r²SCAN gives TiMoN2 (P-3m1, No. 164) an E_form of -1.15 eV per atom.
r2SCAN+rVV10+SOC predicts that C4H10F4SnS2 (P21/c) has an E_form of -0.79 eV per atom.